Computed values

the reaction Al(EtCp)(CH3)2* → Al(CH3)2* + (EtCp)* on Al/Ni-terminated NiAl(110) | r2SCAN+rVV10//rev-vdW-DF2 (remark: the same calculation in rev-vdW-DF2 missed its lab check; no saddle was found on the path) | barrier along the proposed path, relative to the adsorbed reactant: 0.00 eV | barrier along the proposed path, relative to the gas-phase reactant: -1.60 eV